Computed values

The reaction Ru(tmm)(CO)3 → RuC7H6O3* (in which the surface's O-H bond parts; Ru(tmm)(CO)3 = tricarbonyl(trimethylenemethane)ruthenium) at a full inhibitor layer of (dimethylamino)trimethylsilane (bound by SiMe3(NMe2) + H* → SiC3H9* + C2H7N; 3.1 per nm²) on OH-terminated monoclinic HfO<sub>2</sub>(-111) (2.3 terminal and 2.3 bridging OH nm⁻²) (1.31 nm² cell, gas at 10 Pa) was studied in transition-state theory on optB88-vdW//r2SCAN+rVV10 (remark: not checked against measurements; a higher saddle may lie on the way; with estimated vibrations), where its Arrhenius activation energy referenced to the adsorbed state at 250 °C equals 3.65 eV, its log10 of the surface reaction rate constant relative to the adsorbed state, k in s⁻¹, T = 250 °C equals -23.8 and its log10(r<sub>fwd</sub> / s⁻¹) per site at 250 °C, reverse reaction neglected equals -33.0.

Bis(ethylcyclopentadienyl)ruthenium adsorbed on a full inhibitor layer of (tert-butyl)(dimethylamino)dimethylsilane (bound by SiMe2(tBu)(NMe2) + H* → SiC6H15* + C2H7N; 2.1 per nm²), less one molecule per cell, on amorphous SiO<sub>2</sub> with 4.1 OH per 100 Å² of surface (1.45 nm² cell) was studied in transition-state theory on rev-vdW-DF2//r2SCAN+rVV10 (remark: not checked against measurements; one patch of a glass that a learned potential made; the slab has a lower form; with estimated vibrations), where its Arrhenius parameter E<sub>a</sub> of molecular desorption at 250 °C equals 0.68 eV, its log10 k<sub>des</sub> (k<sub>des</sub> in s⁻¹) for desorption of the intact molecule at 150 °C equals 10.1, its log10 k<sub>des</sub> (k<sub>des</sub> in s⁻¹) for desorption of the intact molecule at 250 °C equals 11.7 and its log10 k<sub>des</sub> (k<sub>des</sub> in s⁻¹) for desorption of the intact molecule at 350 °C equals 12.7.

Within r2SCAN+rVV10, the reaction RuCpEt(CO)2 → Ru(C5H5)(CO)2* + Et* (RuCpEt(CO)2 = dicarbonyl(cyclopentadienyl)(ethyl)ruthenium) at a full inhibitor layer of bis(dimethylamino)dimethylsilane (bound by SiMe2(NMe2)2 → SiC4H12N* + C2H6N*; 1.1 per nm²) on bare (100) face of TiN (1.78 nm² cell) (remark: not checked against measurements; its electronic state is in doubt; other bonds change too; the inhibitors move aside, over an unknown barrier) is found to have a TS energy relative to separated reactants of 0.60 eV, an activation energy from the adsorbed state of 1.44 eV, a ΔE‡ shift of the TS level by the inhibitor (inhibited − uninhibited, best site on each) of 0.93 eV and a reaction energy before product desorption, relative to the separated reactants of -0.65 eV.